We ran LAK on r2SCAN geometries on heavily zinc-doped 3C-SiC (F-43m, doping concentration 3.0×10²¹ cm⁻³, 6.25% C-site substitution) (periodic array of neutral dopants, at the undoped r2SCAN lattice, no spin-orbit coupling) (remark: not checked against measurements; the valence band edge is ill-defined) and found that its computed lowest min.-spin in-gap IB mean energy, E − E_VBM is 1.75 eV, its computed lower edge of the lowest minority-spin in-gap impurity band relative to the VBM is 1.57 eV, its computed top of the lowest minority-spin impurity-derived gap band above Ev is 2.19 eV, its filling fraction of the lowest-lying minority-spin impurity band within the gap is 84 %, its share on Zn of the lowest minority-spin impurity band in the gap is 28 % and its neighbor-atom character around Zn of the lowest in-gap impurity band in the minority-spin channel is 32 %.